Simulation summary

Within r²SCAN, against HSE06's band edges, O vacancy in Rb3InO3 (P21/c) is found to have a O vacancy's donor level below the conduction-band bottom of 1.49 eV and a defect's deepest level, from the nearer band edge of 1.49 eV. An O vacancy in MgO3Si (#60) was studied in r²SCAN, against HSE06's band edges, where its O vacancy's donor level below the conduction-band bottom equals 3.13 eV and its defect's deepest level, from the nearer band edge equals 3.13 eV. O vacancy in Na3InO3 (P-1) was studied in r²SCAN, against HSE06's band edges, where its O vacancy's donor level below the conduction-band bottom equals 1.21 eV and its defect's deepest level, from the nearer band edge equals 1.21 eV.